Computed values

Formula & System & Functional & Remark & Result \\
\hline
P42/mnm magnesium tantalate (100)/Pnma germanium selenide (100) junction & - & r2SCAN+rVV10 with HSE06 band edges & - & valence offset (film less substrate) -3.95 eV; conduction offset (film less substrate) -0.84 eV \\
substitutional Mg on the Ga site at the Pt(001)/GaAs(001) interface & sheet concentration of 0.78×10¹⁴ atoms/cm² & r2SCAN & the Fermi level reaches a band edge; an idealized interface; this method failed its lab check on Si and Ge & shift of the electron barrier (doped less clean) 0.21 eV \\
interface between crystalline Nb3TiN4 and a-Al2O3, with 7 interfacial O atoms per nm² & - & r2SCAN with HSE06 band edges & a learned potential made the glass; doubtful & hole barrier 2.513 eV \\
GaAsP (P fraction 0.3125)/GaAsP (P fraction 0.625) heterostructure, strained to In0.1875Al0.8125P (001) & - & HSE06 + SOC & - & electron barrier from the first layer into the second 0.040 eV; hole barrier from the first layer into the second 0.179 eV; calculated first layer's gap 1.761 eV; calculated second layer's gap 1.981 eV \\